Computed values

* rhodium (100) surface with adsorbed C₂H₄, 1.16 nm² of surface per periodic cell: r2SCAN+rVV10//rev-vdW-DF2 average adsorption energy per adsorbate at a coverage of 0.9 nm⁻² (negative if bound) -1.67 eV, average adsorption energy per adsorbate at a coverage of 1.7 nm⁻² (negative if bound) -1.66 eV, average adsorption energy per adsorbate at a coverage of 2.6 nm⁻² (negative if bound) -1.65 eV, average adsorption energy per adsorbate at a coverage of 3.4 nm⁻² (negative if bound) -1.64 eV, average adsorption energy per adsorbate at a coverage of 4.3 nm⁻² (negative if bound) -1.61 eV, average adsorption energy per adsorbate at a coverage of 5.2 nm⁻² (negative if bound) -1.56 eV
* adlayer of cod on Al/Cu-terminated η2-CuAl(001) (axes b < c < a), 1.48 nm² cell, cod: 1,5-cyclooctadiene: RPBE//rev-vdW-DF2 (remark: not checked against measurements; a forced packing, past saturation) average adsorption energy per adsorbate at a coverage of 3.4 nm⁻² (negative if bound) 0.80 eV, average adsorption energy per adsorbate at a coverage of 4.1 nm⁻² (negative if bound) 1.84 eV
* an adlayer of NO on Al/Ru-terminated RuAl(110), 1.01 nm² cell: optB88-vdW//rev-vdW-DF2 (remark: not checked against measurements; at best metastable in rev-vdW-DF2) average adsorption energy per adsorbate at a coverage of 9.9 nm⁻² (negative if bound) -2.43 eV, average adsorption energy per adsorbate at a coverage of 15.8 nm⁻² (negative if bound) -1.66 eV
* an adlayer of cod on Al/Cu-terminated θ-CuAl2(101), 1.41 nm² cell, cod: 1,5-cyclooctadiene: rev-vdW-DF2 (remark: not checked against measurements; at best metastable in rev-vdW-DF2; a forced packing, past saturation) average adsorption energy per adsorbate at a coverage of 4.3 nm⁻² (negative if bound) 0.12 eV
* AlF adlayer on the Al-terminated NiAl (100) facet, 1.0 nm² of surface per periodic cell: r2SCAN+rVV10//rev-vdW-DF2 (remark: not checked against measurements; lies above a mixture of thinner and denser layers in rev-vdW-DF2) average adsorption energy per adsorbate at a coverage of 6.0 nm⁻² (negative if bound) -2.75 eV